DFT results

formula  space group  theory  total magnetic moment per atom [μB/atom]
Rb3Hg2MnCl9  P-3m1  r2SCAN+U+rVV10  0.00
CuMnFeS4  P4122  r²SCAN  0.00